First-principles data

compound  space group  system  method  remark  result
wurtzite AlN  P63mc  Ga on Al's site next to Mg on Al's site, charge 0, spin 1/2, about Cs symmetry, nucleus: N with 3 Al at 1.84 to 1.88 Å and 1 Mg at 1.99 Å, 3.31 Å from the atom with the most spin, mean of 2 alike  PBEsol on HSE06 geometries  -  isotropic ¹⁴N hyperfine coupling a 0.97 MHz; axial ¹⁴N hyperfine coupling b (A∥ = a + 2b) 2.59 MHz; net spin on the atom (in its Voronoi cell) 0.052 electrons
hexagonal boron nitride  -  antisite nitrogen on the boron sublattice, at the measured lattice, charge -1, spin 1/2, about Cs symmetry, nucleus: N with 2 N at 1.42 Å, part of the defect and with the most spin  hybrid DFT (HSE06)  a lower, rearranged state exists  isotropic ¹⁴N hyperfine coupling a 53.5 MHz; axial ¹⁴N hyperfine coupling b (A∥ = a + 2b) 37.9 MHz; quadrupole coupling eQVzz/h of ¹⁴N 4.87 MHz; field-gradient asymmetry η 0.13; net spin on the atom (in its Voronoi cell) 0.616 electrons; net s spin on the atom (in its PAW sphere) 0.026 electrons